First-principles data

Na3Li2AlF9 (P-3m1) was studied in DFT (r2SCAN), where its energy of formation equals -3.05 eV per atom. Within r²SCAN+rVV10, monoclinic niobium(IV) telluride (C2/m) is found to have a plasma frequency of 2.08 eV, a rms Fermi velocity of 3.54 ×10⁵ m/s, a resistivity times mean free path of 42.9 ×10⁻¹⁶ Ω m², a lowest plasma frequency of 1.20 eV, a highest plasma frequency of 3.02 eV and a resistivity times mean free path along best axis of 21.9 ×10⁻¹⁶ Ω m². Within DFT (r2SCAN), Co3PtN (Pm-3m) is found to have a states at the Fermi level per eV per atom of its element (Co 3d) of 1.14, a states at the Fermi level per eV per atom of its element (Pt 5d) of 0.56 and a states at the Fermi level per eV per atom of its element (N 2p) of 0.14. Within hybrid DFT (HSE06), AmB4O7 (Pmn21) is found to have a calculated least direct gap of 3.75 eV. Rb4CdNp3O12 (Im-3m) was studied in r²SCAN+U, where its volume equals 15.8 Å³ per atom. Within DFT (r2SCAN), AgIrF6 (C2/m) is found to have a net moment of 0.00 μB per atom. Within DFT (r2SCAN), V6PtAu (Pm-3) is found to have a states at the Fermi level of 0.85 per eV per atom. Y2NiRhB2N2 (P-4m2) was studied in DFT (r2SCAN), where its mean interband ε2 from 800 to 2500 nm equals 18. Within DFT (r2SCAN), Sc2Rh3Au3 (Pmmm) is found to have a mean Bader charge (Sc) of 1.66 e, a mean Bader charge (Rh) of -0.47 e and a mean Bader charge (Au) of -0.63 e. Within r²SCAN+rVV10 shifted to the HSE06 gap, Ba2BiAlTe5 (Cmc21) is found to have a calculated onset above band gap of 0.21 eV, an onset of direct absorption at 10 per μm of 2.55 eV, a direct absorption at 589 nm of 1.6 per μm and an efficiency of an ideal solar cell 0.5 μm thick by direct absorption of 20.0 %. Cu6NbVSe8 (P-42m) was studied in DFT (r2SCAN), where its distance to the next valence band equals 0.00 eV. ScMgNiRh (P4mm) was studied in DFT (r2SCAN), where its quadrupole coupling size (Mg) equals 1.09 MHz, its highest NQR line (Mg) equals 0.326 MHz, its field gradient Vzz (Ni) equals -1.70 ×10²¹ V/m², its field gradient's asymmetry (Ni) equals 0.00, its quadrupole coupling size (Ni) equals 6.67 MHz and its highest NQR line (Ni) equals 3.33 MHz. Ba5Sb2P (C2/c) was studied in r²SCAN+rVV10, where its shear modulus equals 12.7 GPa, its Young's modulus equals 33.0 GPa, its Poisson ratio equals 0.30, its density equals 4.70 g/cm³, its hydrostatic bulk modulus equals 26.7 GPa and its universal anisotropy index equals 1.1. Within DFT (r2SCAN), VMo6 (R-3m) is found to have a colour CIELAB (L*) of 81, a colour CIELAB (a*) of 0.00, a colour CIELAB (b*) of 1 and a colour CIELAB (C*) of 1. germanium(IV) oxide (GeO2) (Cc) was studied in r²SCAN shifted to the HSE06 gap, where its onset of direct absorption at 1 per μm equals 6.06 eV, its calculated onset above band gap equals 0.51 eV, its onset of direct absorption at 10 per μm equals 6.42 eV, its direct absorption at 589 nm equals 0.00 per μm and its efficiency of an ideal solar cell 0.5 μm thick by direct absorption equals 0.0 %. Within DFT (r2SCAN), Ti4NbSiSb2 (I4/mcm) is found to have a states at the Fermi level per eV per atom of its element (Ti 3d) of 1.18, a states at the Fermi level per eV per atom of its element (Nb 4d) of 0.69, a states at the Fermi level per eV per atom of its element (Si 3p) of 0.073, a states at the Fermi level per eV per atom of its element (Sb 5s) of 0.011 and a states at the Fermi level per eV per atom of its element (Sb 5p) of 0.088. Sc6Ni5Ge (Cmmm) was studied in DFT (r2SCAN), where its permittivity at 633 nm (ε1) equals 2.5 and its permittivity at 633 nm (ε2) equals 8.5. Within DFT (r2SCAN), Lu2Te4O11 (C2/c) is found to have a nearest neighbours (Te–O) of 1.84 Å and a nearest neighbours (Lu–O) of 2.20 Å. Within DFT (r2SCAN), Sc2CoIr (P4/mmm) is found to have a reflectance (450 nm) of 45 %, a reflectance (550 nm) of 42 %, a reflectance (633 nm) of 47 % and a reflectance (650 nm) of 47 %. Within DFT (r2SCAN), Ti4Ir2N (Fd-3m) is found to have a mean Bader basin volume (Ti) of 9.5 Å³, a mean Bader basin volume (Ir) of 23.8 Å³ and a mean Bader basin volume (N) of 11.8 Å³. BaRh2F12 (P-1) was studied in r²SCAN+rVV10, where its electrons per atom (filled shells, Ba 5p) equals 6.0, its band centre from the valence band top (filled shells, Ba 5p) equals -10.12 eV, its electrons per atom (filled shells, Rh 4d) equals 6.3, its band centre from the valence band top (filled shells, Rh 4d) equals -4.67 eV, its electrons per atom (filled shells, F 2p) equals 5.5 and its band centre from the valence band top (filled shells, F 2p) equals -3.43 eV. Within DFT (r2SCAN), CaBiO2I (Cmcm) is found to have a hole mass (along a) of 0.58 m_e, a hole mass (along c) of 0.90 m_e and a hole mass (along b) of 14 m_e. Within r²SCAN+rVV10, C10H14Cu2I2N4Se2 (P21/c) is found to have a hole mass (along c) of 3.6 m_e and a hole mass (along b) of 15 m_e. Within r²SCAN+rVV10, La4GeBiSe2 (P2/m) is found to have a bulk modulus of 63 GPa.